Calculated properties

Task: estimate the r2SCAN meta-GGA result for a (010)-oriented surface of ZrY<sub>5</sub>Sb<sub>6</sub> (C2/m) (19.3 Å thick).
Answer: density of states within about 0.2 eV of the Fermi energy 0.261 states/eV per atom

Task: estimate the optPBE-vdW result for a V<sub>O</sub><sup>0</sup> center (4-fold site) in InSr<sub>2</sub>SbO<sub>6</sub> (C2/m) (supercell size: 30 atoms, reference: pure elements) (remark: doubtful: it includes the strain energy of another functional's geometry).
Answer: formation enthalpy 3.77 eV